At the r2SCAN level, Sc8PdAg2 (C2/m) shows a Sc 3d PDOS at EF (states/eV/Sc atom) of 0.60, a Pd 4d PDOS at EF (states/eV/Pd atom) of 0.23 and an Ag 4d PDOS at EF (states/eV/Ag atom) of 0.045.
According to r2SCAN+rVV10, Ta2NiS6 (C2/m) has a Ni 3d PDOS at EF (states/eV/Ni atom) of 0.098, a Ta 5d PDOS at EF (states/eV/Ta atom) of 0.30 and a S 3p PDOS at EF (states/eV/S atom) of 0.059.
According to r2SCAN, Sc2HfSe4 (C2/m, No. 12) has a Sc 3d PDOS at EF (states/eV/Sc atom) of 0.43, a Hf 5d PDOS at EF (states/eV/Hf atom) of 0.32 and a Se 4p PDOS at EF (states/eV/Se atom) of 0.030.
According to r2SCAN, Sc4CuZn2Al (R-3m, No. 166) has a Sc 3d PDOS at EF (states/eV/Sc atom) of 0.87, a Cu 3d PDOS at EF (states/eV/Cu atom) of 0.14, a Zn 3d PDOS at EF (states/eV/Zn atom) of 0.016 and an Al 3p PDOS at EF (states/eV/Al atom) of 0.24.
According to r2SCAN, Hf3CoTe (P21/m, No. 11) has a Hf 5d PDOS at EF (states/eV/Hf atom) of 0.87, a Co 3d PDOS at EF (states/eV/Co atom) of 0.68, a Te 5s PDOS at EF (states/eV/Te atom) of 0.017 and a Te 5p PDOS at EF (states/eV/Te atom) of 0.11.
According to r2SCAN, La2Pd5Pt5 (Pmmm, No. 47) has a La 5d PDOS at EF (states/eV/La atom) of 0.19, a La 4f PDOS at EF (states/eV/La atom) of 0.037, a Pd 4d PDOS at EF (states/eV/Pd atom) of 0.66 and a Pt 5d PDOS at EF (states/eV/Pt atom) of 0.82.
At the r2SCAN level, Nb10Ge6N (P-31m) shows a Nb 4d PDOS at EF (states/eV/Nb atom) of 0.87, a Ge 4s PDOS at EF (states/eV/Ge atom) of 0.014, a Ge 4p PDOS at EF (states/eV/Ge atom) of 0.12 and a N 2p PDOS at EF (states/eV/N atom) of 0.080.
At the r2SCAN+U level, Ra4AcMn3O12 (R-3m, No. 166) shows a Ra 6d PDOS at EF (states/eV/Ra atom) of 0.040, a Mn 3d PDOS at EF (states/eV/Mn atom) of 0.54, an Ac 6d PDOS at EF (states/eV/Ac atom) of 0.053, an Ac 5f PDOS at EF (states/eV/Ac atom) of 0.082 and an O 2p PDOS at EF (states/eV/O atom) of 0.60.
According to r2SCAN, Cu3Al2 (R-3m, No. 166) has a Cu 3d PDOS at EF (states/eV/Cu atom) of 0.048 and an Al 3p PDOS at EF (states/eV/Al atom) of 0.22.
According to r2SCAN, Y6Si2PSe3 (C2/m, No. 12) has an Y 4d PDOS at EF (states/eV/Y atom) of 0.28, a Si 3p PDOS at EF (states/eV/Si atom) of 0.098, a P 3p PDOS at EF (states/eV/P atom) of 0.042 and a Se 4p PDOS at EF (states/eV/Se atom) of 0.042.
According to r2SCAN, MgRh6P4 (P-6m2, No. 187) has a Rh 4d PDOS at EF (states/eV/Rh atom) of 0.50 and a P 3p PDOS at EF (states/eV/P atom) of 0.24.
At the r2SCAN level, Ti6Ga2N (I4/mmm, No. 139) shows a Ti 3d PDOS at EF (states/eV/Ti atom) of 0.88, a Ga 4s PDOS at EF (states/eV/Ga atom) of 0.007, a Ga 4p PDOS at EF (states/eV/Ga atom) of 0.090 and a N 2p PDOS at EF (states/eV/N atom) of 0.091.
At the r2SCAN level, LaRu2GeAs (I4mm) shows a La 5d PDOS at EF (states/eV/La atom) of 0.65, a La 4f PDOS at EF (states/eV/La atom) of 0.086, a Ru 4d PDOS at EF (states/eV/Ru atom) of 0.49, a Ge 4s PDOS at EF (states/eV/Ge atom) of 0.032, a Ge 4p PDOS at EF (states/eV/Ge atom) of 0.17 and an As 4s PDOS at EF (states/eV/As atom) of 0.023.
According to r2SCAN, Y2PdSi2 (C2/m, No. 12) has an Y 4d PDOS at EF (states/eV/Y atom) of 0.55, a Pd 4d PDOS at EF (states/eV/Pd atom) of 0.21 and a Si 3p PDOS at EF (states/eV/Si atom) of 0.24.
At the r2SCAN level, HfZrNi4 (F-43m) shows a Hf 5d PDOS at EF (states/eV/Hf atom) of 0.77, a Zr 4d PDOS at EF (states/eV/Zr atom) of 0.92 and a Ni 3d PDOS at EF (states/eV/Ni atom) of 0.54.
At the r2SCAN+U level, AgMn4O8 (C2/m, No. 12) shows an Ag 4d PDOS at EF (states/eV/Ag atom) of 0.13, a Mn 3d PDOS at EF (states/eV/Mn atom) of 0.25 and an O 2p PDOS at EF (states/eV/O atom) of 0.16.